1. rearranged form of amorphous HfO2 with F, then modified (added HF: 1.7 per nm²), recoil ejection of H2O from the surface, kick along the outward normal to the group H2O as a whole, which has 1 O-Hf bond to the surface and whose O lies 0.58 Å below the highest atom, 1.19 nm² cell at 0 K, one trajectory after a recoil of 1.717 eV: r2SCAN molecular dynamics (remark: may be off, as the trajectory didn't conserve energy well; a learned potential made the glass) gain in potential energy (at 13.3 fs) 0.46 eV, gain in potential energy (at 28.3 fs) 0.91 eV, gain in potential energy (at 47.8 fs) 1.14 eV, gain in potential energy (at 71.8 fs) 1.27 eV